DFT results

r2SCAN and r2SCAN+rVV10 predicts that orthorhombic Al₅Sb₃Se₃ (space group No. 25) has an ωLO,max of 418 cm^-1. DFT (r2SCAN) gives tetragonal Sc₂VO₈As (space group No. 119) an ωLO,max of 964 cm^-1.